When the hafnium-vacancy pair (Hf_In–V_O) in indium gallium zinc oxide (InGaZnO4) (space group #10) (ordered cation arrangement, In site coordinated by 6 O (mean bond 2.19 Å), O site coordinated by 1 Ga + 3 In (mean bond 2.15 Å), magnetization 0 μB in the +3 charge state and 1 μB in the +2 charge state) is calculated with DFT-r2SCAN (remark: one charge is never the lowest (negative U); the pair isn't bound at some charges; from an extrapolated curve; such values missed their lab check), the Franck–Condon shift d_FC in charge state +2, from the geometry of charge state +3 is 0.80 eV and the S (q = +2, from the q = +3 geometry) is 37.
When tricarbonyl(trimethylenemethane)ruthenium adsorbed on a full inhibitor layer of trimethoxy(propyl)silane (bound by Si(nPr)(OMe)3 + H* → SiC5H13O2* + CH4O; 2.8 per nm²), less one molecule per cell, on amorphous SiO2 with 4.1×10¹⁴ OH/cm² (supercell area of 1.45 nm²) is calculated with optB88-vdW//r2SCAN+rVV10 (remark: not checked against measurements; one patch of a glass that a learned potential made; the slab has a lower form), the non-dissociative adsorption energy (negative if bound) is -1.09 eV.
We ran ωB97M-V without VV10//ωB97X-D3(BJ) on gaseous NHCl2 (name: dichloroamine) and found that its dipole moment is 1.35 D and its mean static electronic polarisability is 6.18 Å³.
We ran DFT-r2SCAN on La–Gd co-doped polar o-phase HfO2 (Pca2_1) with La on 6.25% and Gd on 6.25% of cation sites, compensated by vacancies on 3.12% of O sites (0 GPa, Hf28La2Gd2O62 quasirandom supercell, single configuration, single domain, 1-axis on the long axis, 3-axis on the polarization vector as defined from cubic fluorite) (remark: not checked against measurements) and found that its piezoelectric coefficient e33 is -0.76 C/m², its piezoelectric coefficient e31 is -0.51 C/m², its piezoelectric coefficient e32 is -0.91 C/m², its piezoelectric coefficient e15 is 0.01 C/m² and its piezoelectric coefficient e24 is 0.79 C/m².
We ran PBEsol on HSE06 geometries on the boron-gallium pair (B_Si–Ga_Si) in diamond cubic Si (charge -1, spin 1/2, about C3v symmetry, nucleus: B with 3 Si at 2.05 Å and 1 Ga at 2.32 Å, part of the defect and with the most spin) (remark: probably depends on the cell's size) and found that its isotropic hyperfine parameter a for ¹¹B is 9.87 MHz, its axial part b of the boron-11 hyperfine tensor (where A∥ = a + 2b) is 7.60 MHz, its ¹¹B nuclear quadrupole coupling eQV_zz/h is 0.78 MHz and its net unpaired spin inside the atomic Voronoi polyhedron is 0.127 electrons.
When an isolated W adatom on a pseudomorphic Re monolayer on Ru(0001) is calculated with RPBE (remark: the same calculation in r2SCAN+rVV10 missed its lab check on metal adatoms; the added element's arrangement is assumed), the energy of adsorption from the free atom (negative for stable adsorption) is -6.401 eV.
When Mo(C6H6)2 adsorbed on bare (0001) face of cobalt (0.84 nm² surface unit cell, gas-phase pressure of 10 Pa) is calculated with transition-state theory on rev-vdW-DF2//r2SCAN+rVV10 (remark: this method missed its lab check on desorption; a structure isn't fully relaxed; crowded by its periodic images; the adsorbed molecule has a nearly broken bond), the log10 of the equilibrium site occupancy (fraction of sites) by the intact molecule at 250 °C, neglecting reactions is 0.0.
When a free-standing (011) slab of monoclinic (P21/c) Hf0.5Zr0.5O2 with 4 cation layers (alternating Hf/Zr atomic layers, clean surfaces) is calculated with HSE06 on r2SCAN+rVV10 geometries (remark: not checked against measurements; the k-mesh can miss a band edge), the IP (average of both sides) is 7.12 eV, the χ (mean of both faces) is 1.73 eV and the calculated E_g (counting any surface states) is 5.38 eV.
When Mo(110): cyclo[C(CHCH2)CHCHCHCHCH]* → cyclo[C(CHCH)CHCHCHCHCH]* + H* is calculated with rev-vdW-DF2, the breaking C-H bond distance at the TS is 1.67 Å, the ν_imag of the transition state (magnitude, slab frozen) is 888 cm^-1, the net adsorbate charge at the transition state from Bader analysis is -1.63 e and the zero-point energy correction to the forward activation energy is -0.15 eV.
We ran B3LYP-D4/C-PCM on the 3rd TS of Si-O scission in SiO2 wet etching (etchant HF, water solvent, cluster model Si(OSiH3)2(OH)-OH) (3 further explicit waters, etchant at 1 mol/L, associative path; at this point: Si-O breaks) and found that its Si–O distance to the leaving group is 2.210 Å and its magnitude of the unstable-mode frequency is 93 cm^-1.
When diffusion of B in bulk bcc W is calculated with RPBE (remark: the same calculation in r2SCAN missed its lab check), the activation energy for diffusion (including any defect formation energy) is 1.57 eV.
We ran DFT-r2SCAN on the asymmetric 27.8° grain boundary (2 -8 7)/(-10 4 1) (Σ13) in fluorite PtAl2 (remark: may depend on the cell's size) and found that its excess volume per area, ΔV/A is -0.15 Å, its nearest-neighbour Al–Al spacing (minimum) is 2.58 Å, its min. Al-Pt interatomic distance, d_min is 2.40 Å and its nearest-neighbour Pt–Pt spacing (minimum) is 2.70 Å.
When an O atom (bonded to 4 In; 3.11 Å from the defect) at an O vacancy holding one H (charge +1; as H on metal; the missing O was bonded to 4 In; nearest metals In at 2.1 Å, In at 2.2 Å, In at 2.3 Å, In at 3.0 Å and Ga at 3.3 Å) in non-crystalline In-Ga oxide of metal composition In:Ga = 3:1 is calculated with DFT-r2SCAN (remark: not checked against measurements; a learned potential made the glass; without the cell's charged background, about 0.2 eV higher per unit of positive charge; with the core hole its sign may differ), the initial-state O 1s core-level shift (CLS) from the mean O binding energy in the defect-free film is 0.59 eV and the initial-state ΔBE(O 1s) vs. the same atom without the defect is 0.08 eV.
When the silicon-tantalum pair (Si_Hf–Ta_Hf) in monoclinic HfO2 (space group #14) (charge +1, C1 symmetry, atom: the defect's Si, with 4 O as neighbours) is calculated with DFT-r2SCAN, the Einstein wavenumber ν̃_E in the stiffest direction with the remaining atoms held fixed is 630 cm^-1, the Einstein wavenumber along the intermediate principal axis (all other atoms fixed) is 601 cm^-1 and the Einstein wavenumber along the softest principal axis (all other atoms fixed) is 504 cm^-1.
We ran ωB97X-D3(BJ) on gaseous CH3CF2 (name: 1,1-difluoroethyl radical) and found that its ZPVE is 1.292 eV, its harmonic wavenumber of the lowest-frequency vibration is 186 cm^-1 and its maximum harmonic vibrational wavenumber is 3183 cm^-1.
We ran r2SCAN+rVV10 on the 8-formula-unit SrTiO3 perovskite supercell with 1 Zr substituted for Ti (stress-free, space group R3) (remark: not checked against measurements) and found that its normalized projection of the VBM onto O atoms is 0.98, its Ti contribution to the conduction band minimum is 0.91 and its O contribution to the conduction band minimum is 0.06.